DFT results

- alpha-quartz SiO2, nearest-neighbor Ge_Si–C_O pair, in its lowest form at each charge: DD-r²SCAN (remark: not checked against measurements) V_rel (q = -1, EF = VBM) 13.5 Å3, defect relaxation volume in charge state -1 at EF = E_CBM -7.2 Å3